Calculated properties

| crystal | case | method | remark | result |
|---|---|---|---|---|
| an isolated pair of neutral S and Zr atoms | lowest electronic state found, head-on collision, by centre-of-mass energy | scalar-relativistic MP2 | not checked against measurements | distance of closest approach (at 1 eV) 1.650 Å; distance of closest approach (at 3 eV) 1.604 Å; distance of closest approach (at 10 eV) 1.488 Å; distance of closest approach (at 30 eV) 1.302 Å; distance of closest approach (at 300 eV) 0.782 Å; distance of closest approach (at 1000 eV) 0.533 Å |
| cuprite cuprous oxide | Sb on the Cu site (Sb_Cu) | r²SCAN with HSE06 band edges | - | zero phonon line (hole capture at charge 0) 1.05 eV; relaxation energy (hole capture at charge 0) 0.07 eV; emission width at 300 K (hole capture at charge 0) 0.14 eV |
| amorphous SiO2 with a methylated surface, used as a model of SiOCH, having 2.8 Si-CH3 and 1.4 OH per square nanometer | reaction O-H* + AsH3 → O-AsH2* + H2, cell footprint 1.45 nm², gas pressure set to 10 Pa | transition-state theory on ωB97M-V//r²SCAN+rVV10 | r2SCAN+rVV10 missed its lab check on sticking probabilities; one patch of a glass that a learned potential made; the slab may have a lower form | Arrhenius activation energy of the reaction from the adsorbed state (250 °C) 2.71 eV; log10 of the rate constant of the reaction from the adsorbed state in s⁻¹ (250 °C) -15.2; log10 of the reverse rate constant in s⁻¹ (250 °C) -11.1; log10 of the reaction probability per collision (250 °C) -26.8 |
| amorphous In-Ga-Zn oxide (In:Ga:Zn = 1:3:6) | 12 non-hydroxyl O atoms (those within 4 Å of the defect) at interstitial H (charge +1; as a hydroxyl; nearest metals Ga at 2.3 Å, Zn at 2.5 Å, In at 2.6 Å, In at 2.9 Å and Ga at 2.9 Å) | r2SCAN | not checked against measurements; a learned potential made the glass; without the cell's charged background, about 0.2 eV higher per unit of positive charge | mean initial-state O 1s binding-energy shift (relative to the same atoms without the defect) 0.08 eV |